MACE-MPA-0 (machine-learned potential) run on monoclinic Tl₂BiAsTe₄ (P2/m), Ge substituting for As (Ge_{As}), 1 in 4 finished: ΔE_sub = -0.24 eV
BLYP run on tetragonal Cd₄S₃Se (P4̄m2), In substituting for Cd (In_{Cd}) (next to 2 S and 2 Se), 1 in 16 (remark: doubtful: it includes the strain energy of another functional's geometry) finished: ΔE_sub = 0.52 eV
r²SCAN run on triclinic WVS₂Se₂ (P1), As substituting for S (As_{S}) (site 4 of 4), 1 in 8 (remark: doubtful: it includes the strain energy of another functional's geometry) finished: ΔE_sub = 1.97 eV
BLYP run on trigonal CoAl₆Si₂ (P31m), Ge substituting for Si (Ge_{Si}), 1 in 12 (remark: doubtful: it includes the strain energy of another functional's geometry) finished: ΔE_sub = -0.01 eV